Simulation summary

crystal & space group & theory & remark & result & expt. \\
\hline
LuBiTe & P4/nmm & r2SCAN & - & solar absorptance αs (flat surface) 48 %; negative of the ratio of the real to the imaginary part of the permittivity at 633 nm 0.00; power reflection coefficient at 633 nm 40 %; daylight transmittance at a film thickness of 10 nm 53 % & - \\
orthorhombic GeS & Pnma & r2SCAN+rVV10 & - & min ω_opt(Γ) 44 1/cm; highest zone-centre vibrational frequency including the LO shift 338 1/cm & - \\
YAl & Pm-3m & r2SCAN & - & atomic volume 23 Å^3/atom & - \\
Ca₂CuZn & P6₃/mmc & r2SCAN+rVV10 & - & magnetization M 0.0 μB/atom & - \\
Sc3SbO6 & P-3 & GW (G0W0 from r2SCAN) & - & theoretical energy gap 5.2 eV & - \\
ScZrN2 & P4/mmm & PBEsol & - & crystal density 5.96 g cm⁻³; density of states at the Fermi energy 0.22 per eV per atom & - \\
NaBiSn₂Te₄ & C2/m & r2SCAN+rVV10 & - & atomic volume 32 Å^3/atom & - \\
Sn₃O₂F₂ & P-42₁c & HSE06 & - & theoretical Eg (direct) 3.86 eV & - \\
SrGeN₂ & I-42d & HSE06 & - & theoretical energy gap 3.9 eV & - \\
ZnSc₂Se₄ & Pnma & r2SCAN & - & crystal density 4.70 g cm⁻³; ΔE vs. competing phases 35 meV/atom; energy of cohesion 4.42 eV per atom & - \\
KGeP & R3m & r2SCAN+rVV10 & - & ΔHf -0.4 eV per atom & - \\
TmPt₄Al & I4/mmm & PBEsol & 4f moments left out & magnetization M 0.0 μB/atom & - \\
Ba₂Ni₉B₆ & R-3c & r2SCAN, for the best-conducting or the mean polarisation & above a zero of ε1 at 1.13 eV that is too damped to count & lowest plasmon energy (best-conducting or mean polarization) 17.10 eV & - \\
Y₂AlSi₃ & Imm2 & PBEsol & - & atomic volume 19 Å^3/atom & - \\
LaRh₃Ga₂ & P6/mmm & PBEsol & - & magnetization M 0.0 μB/atom & - \\
NbTc2Ge & Fm-3m & r2SCAN & - & crystal density 10.03 g cm⁻³; ΔE vs. competing phases 10 meV/atom; energy of cohesion 6.03 eV per atom; density of states at the Fermi energy 0.60 per eV per atom & - \\
LiNbWO6 & R3 & HSE06 & without LO-TO splitting & highest-frequency Γ mode without LO–TO splitting 1007 1/cm & - \\
CoMnN₂ & R-3m & r2SCAN & - & atomic volume 8 Å^3/atom & - \\
WTcRuGa & F-43m & r2SCAN & - & ΔE vs. competing phases -34 meV/atom; density of states at the Fermi energy 0.15 per eV per atom & - \\
HgZnGeSe₄ & I-4 & r2SCAN+rVV10 & - & crystal density 6.19 g cm⁻³; ΔE vs. competing phases 19 meV/atom; energy of cohesion 2.90 eV per atom & - \\
AsTe₄I & P3m1 & r2SCAN+rVV10 & - & electron density-of-states effective mass 0.27 m_e; lightest principal electron mass 0.21 m_e; effective electron mass mn* in the direction of largest mass 0.42 m_e; interband spacing to the next-higher band at the electron band edge 0.42 eV; density of states effective mass of holes mdh 1.72 m_e; mh* along the lightest direction 0.46 m_e & - \\
W₂O₃(BO₃)₂ & Pba2 & HSE06 & - & theoretical energy gap 3.9 eV & - \\
ZnBe₃Te₄ & P-4m2 & r2SCAN & without LO-TO splitting & highest-frequency Γ mode without LO–TO splitting 513 1/cm & - \\
K₂Se₃ (potassium triselenide) & Cmc2₁ & r2SCAN+rVV10 & - & crystal density 3.51 g cm⁻³; ΔE vs. competing phases -40 meV/atom; energy of cohesion 2.95 eV per atom & density 3.31 g/cm³ (directly measured, not X-ray density) \\